DFT results

HSE06 predicts that an O atom (bonded to 2 Si at 1.62 to 1.64 Å with an angle of 154°; 1.9 Å from the defect's centre; 1.0 Å into the amorphous SiO2 from the interface) at a Si vacancy (charge 0; 0.9 Å into the Si from the interface) in a stack of SiO₂/Si(111) (remark: one small model of the interface) has a q_O (IAO, ground state) of -0.91 e.
HSE06 gives an added O atom (bonded to 2 Si at 1.62 Å with an angle of 150°; 2.4 Å into the amorphous Si3N4 from the interface) at interstitial O (charge 0; 2.4 Å into the amorphous Si3N4 from the interface) in a stack of SiO₂-on-Si₃N₄ structure (remark: one small model of the interface; atoms move off their sites) a q_O (IAO, ground state) of -0.91 e.
HSE06 predicts that an O atom (bonded to 2 Si at 1.62 Å with an angle of 128°; 2.5 Å from the defect's centre; 3.6 Å into the amorphous SiO2 from the interface) at interstitial H (charge 0; spin moment 1 μB; 1.8 Å into the amorphous SiO2 from the interface) in a stack of SiO2 on Si0.5Ge0.5(001) strained to Si (remark: one small model of the interface; the alloy is an ordered stand-in) has a q_O (IAO, ground state) of -0.92 e.
HSE06 predicts that an O atom (bonded to 1 Si at 1.67 Å and 2 Al at 1.76 to 1.79 Å; 3.1 Å from the defect's centre; 2.3 Å into the amorphous Al2SiO5 from the interface at the Ga face (0001) of GaN) at a Ga dangling bond (backed by three N) with added Cl (charge 0; 0.1 Å into the GaN from the interface at the Ga face (0001) of GaN) in a stack of Al2SiO5 on GaN(0001) (remark: one small model of the interface; includes a wider rearrangement of the stack) has a q_O (IAO, ground state) of -0.91 e.
HSE06 predicts that an O atom (bonded to 1 H at 0.98 Å and 2 Al at 1.80 to 1.86 Å; bonded to the added H; 3.1 Å into the amorphous Al2O3 from the interface) at an O vacancy with added H (charge +3; 3.7 Å into the amorphous Al2O3 from the interface) in a stack of amorphous Al₂O₃/amorphous InGaZn₄O₇ heterostructure (remark: one small model of the interface; includes a wider rearrangement of the stack; atoms move off their sites; the passivant doesn't stay bonded at the defect; a lower structure may be missing) has a q_O (IAO, ground state) of -0.76 e.
HSE06 predicts that an O atom (bonded to 1 O at 1.29 Å and 1 In at 2.23 Å with an angle of 124°; 3.6 Å from the defect's centre; 2.1 Å into the amorphous InGa3Zn2O8 from the interface) at a Ga vacancy with added 2 H (charge +2; spin moment 1 μB; 2.3 Å into the amorphous InGa3Zn2O8 from the interface) in a stack of amorphous HfO₂/amorphous InGa₃Zn₂O₈ heterostructure (remark: one small model of the interface; includes a wider rearrangement of the stack; an unsure alignment; atoms move off their sites; the passivant doesn't stay bonded at the defect) has a q_O (IAO, ground state) of -0.21 e.
HSE06 gives an O atom (bonded to 1 Ga at 1.85 Å and 3 Zn at 2.06 to 2.18 Å; 4.9 Å from the defect's centre; 5.9 Å into the amorphous InGaZn4O7 from the other interface) at an O vacancy (charge +2; 5.5 Å into the amorphous InGaZn4O7 from the interface) in a stack of amorphous HfO2 on amorphous InGaZn4O7 (remark: one small model of the interface; includes a wider rearrangement of the stack) a q_O (IAO, ground state) of -1.15 e.
HSE06 predicts that an O atom (bonded to 2 Si at 1.59 to 1.65 Å with an angle of 129°; 3.9 Å from the defect's centre; 3.3 Å into the amorphous SiO2 from the interface) at an N vacancy (charge +3; 0.6 Å into the GaN from the interface) in a stack of SiO₂/GaN(11̄00) (remark: one small model of the interface; includes a wider rearrangement of the stack; atoms move off their sites) has a q_O (IAO, ground state) of -0.86 e.
HSE06 gives an O atom (bonded to 4 Al at 1.75 to 2.23 Å; 2.5 Å from the defect's centre; 3.3 Å into the amorphous Al2O3 from the interface) at interstitial O (charge -2; 1.8 Å into the amorphous Al2O3 from the interface) in a stack of amorphous Al2O3 on amorphous InGaZnO4 (remark: one small model of the interface; includes a wider rearrangement of the stack; atoms move off their sites) a q_O (IAO, ground state) of -0.87 e.
HSE06 predicts that an O atom (bonded to 2 H at 0.97 to 1.03 Å and 1 Si at 1.76 Å; bonded to the added H; 5.8 Å into the amorphous SiO2 from the interface) at interstitial H (charge +1; 4.9 Å into the amorphous SiO2 from the interface) in a stack of Si₀.₇₅Ge₀.₂₅(110)/SiO₂ heterostructure with the Si₀.₇₅Ge₀.₂₅ epitaxially strained to Si (remark: one small model of the interface) has a q_O (IAO, ground state) of -0.67 e.
HSE06 predicts that an O atom (bonded to 3 Al at 1.77 to 1.87 Å; 2.7 Å from the defect's centre; 2.2 Å into the amorphous Al2O3 from the interface) at an O vacancy with added F (charge +1; 0.9 Å into the amorphous Al2O3 from the interface) in a stack of Al₂O₃/As-terminated In₀.₅Ga₀.₅As(001) (remark: one small model of the interface; the alloy is an ordered stand-in) has a q_O (IAO, ground state) of -0.89 e.
HSE06 gives an O atom (bonded to 3 Si at 1.74 to 1.77 Å; 4.5 Å from the defect's centre; 5.7 Å into the amorphous SiO2 from the interface) at an O vacancy (charge +2; 3.2 Å into the amorphous SiO2 from the interface) in a stack of amorphous SiO2 on amorphous InGaZnO4 (remark: one small model of the interface; includes a wider rearrangement of the stack; atoms move off their sites) a q_O (IAO, ground state) of -0.85 e.
HSE06 gives an O atom (bonded to 3 Zr at 2.02 to 2.65 Å; 5.3 Å from the defect's centre; 5.2 Å into the amorphous ZrO2 from the other interface) at an O vacancy (charge +2; 1.8 Å into the amorphous ZrO2 from the interface) in a stack of amorphous ZrO₂/amorphous Al₂O₃ heterostructure (remark: one small model of the interface; includes a wider rearrangement of the stack) a q_O (IAO, ground state) of -0.79 e.
HSE06 predicts that an O atom (bonded to 1 C at 1.43 Å and 2 Si at 1.76 to 1.78 Å; 2.0 Å from the defect's centre; 0.7 Å into the amorphous SiO2 from the interface) at a Si dangling bond (backed by three C) with added H (charge +1; spin moment 1 μB; 0.5 Å into the amorphous SiO2 from the interface) in a stack of SiO₂ on (11̄00)-oriented SiC (4H polytype) (remark: one small model of the interface; the defect has rebonded away from its first site) has a q_O (IAO, ground state) of -0.54 e.
HSE06 gives an O atom (bonded to 1 H at 0.96 Å, 1 Si at 1.67 Å and 1 Hf at 2.30 Å; bonded to the added H; 0.9 Å into the amorphous SiO2 from the interface) at interstitial H (charge +1; 1.4 Å into the amorphous SiO2 from the interface) in a stack of o-HfO₂(100)/a-SiO₂ heterostructure (remark: one small model of the interface) a q_O (IAO, ground state) of -0.78 e.
HSE06 gives an O atom (bonded to 2 Si at 1.65 Å with an angle of 143°; 1.7 Å from the defect's centre; at the interface) at a Si dangling bond (backed by two Si and one O) (charge 0; spin moment 1 μB; 0.6 Å into the Si from the interface) in a stack of HfSiO₄/Si(001) (remark: one small model of the interface) a q_O (IAO, ground state) of -0.89 e.